formula; space group; method; remark; result; expt.
HfS2; P63mc; r2SCAN+D4; -; magnetic moment 0.0 μ_B/atom; -
Sb3TeI7; P3m1; r2SCAN+D4; -; magnetic moment 0.0 μ_B/atom; -
tetragonal BiOCl; P4/nmm; optB86b-vdW; -; E_form -1.5 eV per atom; formation enthalpy -366.9 kJ/mol, or -1.268 eV/atom (tetragonal, 298 K)
tetragonal BaNi2As2; I4/mmm; DFT-r2SCAN; -; "crystallographic density Dx 6.68 g/cm^3; energy above the lowest-energy combination of other phases -7 meV/atom; atomization energy per atom 4.16 eV per atom; density of states at the Fermi energy 0.70 per eV per atom"; -
BaPdAl; P4/nmm; DFT-r2SCAN; -; magnetic moment 0.0 μ_B/atom; -
NaBa2VO5; Pnma; DFT-r2SCAN; -; E_form -2.8 eV per atom; -
B2 ScMg; Pm-3m; DFT-r2SCAN; the magnetic order is undecided; "maximum atomic magnetic moment μ_max 0.19 μB; saturation magnetization 0.00 T; magnitude of the spin polarization at the Fermi level 0.0 %; energetic preference for ferromagnetism over the lowest-lying alternative ordering -1.4 meV per magnetic atom"; -
Tl in Ag at 370 °C and +0.2 GPa; -; PBEsol energies in the five-frequency model; positive pressure is hydrostatic tension; Arrhenius activation energy of the solute diffusivity 1.62 eV; -